Si2Cl6 adsorbed on Si-terminated CoSi2(111) / rev-vdW-DF2 / Cl-Si bond length within the adsorbate 2.05 Å / Si-Si bond length within the adsorbate 2.37 Å
SiHCl3 on Si-terminated C54-TiSi2(111) / rev-vdW-DF2 (remark: an adsorbed state has a lower form, perhaps behind a barrier; a pose with a barely broken bond is lower; some starts fell apart, so it may be short-lived) / Cl-Si bond length within the adsorbate 2.05 Å / Si-H bond length within the adsorbate 1.48 Å